Computed values

HSE06 on r2SCAN geometries predicts that an O atom (bonded to 2 Ga and 1 Zn; to 2 In and 1 Ga without the defect; 1.74 Å from the defect) at an O vacancy holding one H (charge +1; as H on metal; the missing O was bonded to 2 Ga and 1 Zn; nearest metals Ga at 1.7 Å, Ga at 1.7 Å, Zn at 2.6 Å, Ga at 3.5 Å and Zn at 3.5 Å) in amorphous 2:3:1 indium-gallium-zinc oxide (remark: such values missed their lab check; a learned potential made the glass; includes a lasting rearrangement of the glass) has a ¹⁷O NMR quadrupolar coupling parameter C_Q of 4.94 MHz. HSE06 on r2SCAN geometries gives an O atom (bonded to 2 Ga and 2 Zn at 1.88 to 2.09 Å) in amorphous InGaZnO4 (cooled at 3 K/ps) (defect-free, quenched sample 6) (remark: such values missed their lab check; a learned potential made the glass) a ¹⁷O NMR quadrupolar coupling parameter C_Q of 1.79 MHz. r2SCAN predicts that an O atom (bonded to 3 In; 2.95 Å from the defect) at interstitial H (charge -1; as H on metal; nearest metals In at 1.9 Å, In at 1.9 Å, In at 2.3 Å, In at 3.0 Å and Zn at 3.6 Å) in amorphous indium zinc oxide with an atomic In:Zn ratio of 5:1 (remark: such values missed their lab check; a learned potential made the glass; usually not the lowest form at this charge) has a ¹⁷O NMR quadrupolar coupling parameter C_Q of 4.58 MHz and a η (EFG) of 0.15. r2SCAN gives an O atom (bonded to 2 Ga and 1 Zn; 2.61 Å from the defect) at an O vacancy holding one H (charge +1; as H on metal; the missing O was bonded to 2 Ga and 1 Zn; nearest metals Ga at 1.8 Å, Ga at 2.2 Å, Zn at 2.4 Å, Ga at 2.9 Å and Ga at 3.1 Å) in amorphous gallium zinc oxide with an atomic Ga:Zn ratio of 5:1 (remark: such values missed their lab check; a learned potential made the glass) a ¹⁷O NMR quadrupolar coupling parameter C_Q of 3.34 MHz and a η (EFG) of 0.64. HSE06 on r2SCAN geometries gives an O atom (bonded to 2 In and 2 Ga; 3.93 Å from the defect) at an O vacancy holding one H (charge +1; as H on metal; the missing O was bonded to 3 In and 1 Ga; nearest metals Ga at 2.0 Å, In at 2.1 Å, In at 2.2 Å, In at 2.4 Å and In at 3.6 Å) in amorphous indium gallium oxide with an atomic In:Ga ratio of 3:1 (remark: such values missed their lab check; a learned potential made the glass) a ¹⁷O NMR quadrupolar coupling parameter C_Q of 1.04 MHz. LAK on r2SCAN geometries gives an O atom (bonded to 1 Ga and 2 Zn; 3.20 Å from the defect) at an O vacancy with one H 4.0 Å away (charge -1; as H on metal; the missing O was bonded to 1 Ga and 2 Zn; the metals nearest to the vacant site are Zn at 1.4 Å, Zn at 1.7 Å, Ga at 2.1 Å, Ga at 3.1 Å and Zn at 3.2 Å) in amorphous gallium zinc oxide with an atomic Ga:Zn ratio of 1:2 (remark: such values missed their lab check; a learned potential made the glass; metals trap two of the electrons, and in HSE06 such forms are almost never as stable as charge +1) a ¹⁷O NMR quadrupolar coupling parameter C_Q of 5.99 MHz. LAK on r2SCAN geometries predicts that an O atom (bonded to 3 Ga; 2.56 Å from the defect) at an O vacancy holding one H (charge -1; as H on metal; the missing O was bonded to 1 In and 2 Ga; nearest metals Ga at 1.6 Å, Ga at 2.0 Å, In at 2.2 Å, Ga at 3.3 Å and Ga at 3.3 Å) in amorphous indium gallium oxide with an atomic In:Ga ratio of 1:5 (remark: such values missed their lab check; a learned potential made the glass; metals trap two of the electrons, and in HSE06 such forms are almost never as stable as charge +1) has a ¹⁷O NMR quadrupolar coupling parameter C_Q of 4.70 MHz. r2SCAN gives an O atom (bonded to 1 In and 2 Zn; to 2 In and 2 Zn without the defect; 3.64 Å from the defect) at an O vacancy holding two H (charge +2; as one H on metal and a hydroxyl; the missing O was bonded to 1 In and 2 Zn; nearest metals Zn at 1.9 Å, Zn at 2.0 Å, In at 2.2 Å, Zn at 2.7 Å and Zn at 3.1 Å) in amorphous 5:1:6 indium-gallium-zinc oxide (remark: such values missed their lab check; a learned potential made the glass) a ¹⁷O NMR quadrupolar coupling parameter C_Q of 6.00 MHz and a η (EFG) of 0.14. HSE06 on r2SCAN geometries predicts that an O atom (bonded to 3 In and 1 Zn; to 3 In without the defect; 3.10 Å from the defect) at an O vacancy holding one H (charge -1; as H on metal; the missing O was bonded to 4 In; nearest metals In at 2.1 Å, In at 2.1 Å, In at 2.5 Å, In at 2.6 Å and In at 2.8 Å) in amorphous 3:1:1 indium-gallium-zinc oxide (remark: such values missed their lab check; a learned potential made the glass; it may ionize in a larger cell; metals trap two of the electrons, and in HSE06 such forms are almost never as stable as charge +1) has a ¹⁷O NMR quadrupolar coupling parameter C_Q of 4.65 MHz. HSE06 on r2SCAN geometries gives an O atom (bonded to 1 In and 3 Zn at 1.90 to 2.22 Å) in amorphous indium zinc oxide with an atomic In:Zn ratio of 1:2 (defect-free, quenched sample 5) (remark: such values missed their lab check; a learned potential made the glass) a ¹⁷O NMR quadrupolar coupling parameter C_Q of 1.67 MHz. HSE06 on r2SCAN geometries gives an O atom (bonded to 4 In at 2.11 to 2.22 Å) in amorphous 2:1:3 indium-gallium-zinc oxide (defect-free, quenched sample 7) (remark: such values missed their lab check; a learned potential made the glass) a ¹⁷O NMR quadrupolar coupling parameter C_Q of 2.40 MHz. LAK on r2SCAN geometries predicts that an O atom (bonded to 3 In and 1 Ga; 3.39 Å from the defect) at an O vacancy holding one H (charge -1; as H on metal; the missing O was bonded to 4 In; nearest metals In at 2.0 Å, In at 2.0 Å, In at 2.5 Å, In at 2.5 Å and Zn at 3.4 Å) in amorphous 10:1:1 indium-gallium-zinc oxide (remark: such values missed their lab check; a learned potential made the glass; it may ionize in a larger cell; metals trap two of the electrons, and in HSE06 such forms are almost never as stable as charge +1) has a ¹⁷O NMR quadrupolar coupling parameter C_Q of 1.80 MHz. r2SCAN predicts that an O atom (bonded to 1 In and 3 Ga; 2.51 Å from the defect) at an O vacancy (charge +2; the missing O was bonded to 2 In and 2 Ga; nearest metals In at 2.0 Å, Ga at 2.3 Å, Ga at 2.4 Å, In at 2.5 Å and In at 3.5 Å) in amorphous indium gallium oxide with an atomic In:Ga ratio of 1:2 (remark: such values missed their lab check; a learned potential made the glass) has a ¹⁷O NMR quadrupolar coupling parameter C_Q of -2.19 MHz and a η (EFG) of 0.71. LAK on r2SCAN geometries gives an O atom (bonded to 1 Ga and 3 Zn; 3.48 Å from the defect) at interstitial H (charge +1; as a hydroxyl; nearest metals Zn at 2.3 Å, Zn at 2.3 Å, Ga at 2.4 Å, Zn at 2.5 Å and Ga at 3.0 Å) in amorphous gallium zinc oxide with an atomic Ga:Zn ratio of 1:1 (remark: such values missed their lab check; a learned potential made the glass) a ¹⁷O NMR quadrupolar coupling parameter C_Q of 2.72 MHz. HSE06 on r2SCAN geometries gives an O atom (bonded to 1 Ga and 2 Zn at 1.84 to 1.97 Å) in amorphous In-Ga-Zn oxide (In:Ga:Zn = 1:3:6) (defect-free, quenched sample 6) (remark: such values missed their lab check; a learned potential made the glass) a ¹⁷O NMR quadrupolar coupling parameter C_Q of 5.41 MHz. HSE06 on r2SCAN geometries gives an O atom (bonded to 2 In and 1 Ga; to 3 In and 1 Ga without the defect; 2.69 Å from the defect) at an O vacancy holding one H (charge -1; as H on metal; the missing O was bonded to 2 In and 1 Ga; nearest metals Ga at 1.6 Å, In at 1.6 Å, In at 2.8 Å, Ga at 3.2 Å and Zn at 3.5 Å) in amorphous In-Ga-Zn oxide (In:Ga:Zn = 2:1:2) (remark: such values missed their lab check; a learned potential made the glass; it may ionize in a larger cell; metals trap two of the electrons, and in HSE06 such forms are almost never as stable as charge +1) a ¹⁷O NMR quadrupolar coupling parameter C_Q of 4.45 MHz.